First-principles data

DFT-PBEsol predicts that Cu3AsSe3 [R3c] (remark: doubtful: the gap is so narrow that the bands may be inverted) has a CBM effective mass of 0.34 m_0.